Calculated properties

Ag3S4V in P-43m, no. 215 by DFT-PBE => calculated smallest valence-to-conduction band separation at the same k-point 0.84 eV
NaNi3O6 in Cm by r²SCAN+rVV10 => heat of formation -1.20 eV/atom
Ni6GaGe in P-6m2 by r²SCAN+rVV10 => cell volume per atom 10.9 Å³/atom
Ra3Cd2O3S2 in R3m by DFT (r2SCAN) => heat of formation -1.93 eV/atom
CrNaO6Tc2 in R3, no. 146 by r²SCAN+U => heat of formation -1.90 eV/atom
GaLi2Y in Fm-3m, no. 225 by DFT-PBE => calculated band-gap energy 0.00 eV
calcium oxyapatite (Ca10O25P6) by DFT (r2SCAN) => electronic dielectric permittivity εel (r2SCAN meta-GGA) 2.80
NbSn2Zr5 in P-4m2, no. 115 by DFT (r2SCAN) (remark: the magnetic order is undecided) => magnetic moment per atom 0.26 μB per atom
BeF4O4P2 in I-42d, no. 122 by r²SCAN+rVV10 => cell volume per atom 25.1 Å³/atom
Fe2GaIrO6 in R3, no. 146 by DFT (r2SCAN) => largest site-resolved magnetic moment 3.77 μB, saturation magnetisation μ_0M_s 0.00 T, min(E_non-FM) − EFM -162 meV per magnetic atom
Cr2TiTe4 in C2/m by DFT-PBE => magnetic moment per atom 1.10 μB per atom
ordered TiTa0.5Nb0.5 in Fm-3m, no. 225 by DFT-PBE => K0 141 GPa